1. Pb2NbRuO6 (space group #123): SevenNet-l3i5 (machine-learned potential) energy of formation -1.49 eV/atom